Computed values

Mg4GeS5 [I4] / WC / formation energy per atom -1.30 eV/atom
Hf2C [P-3m1] / BEEF-vdW / formation energy per atom -0.67 eV/atom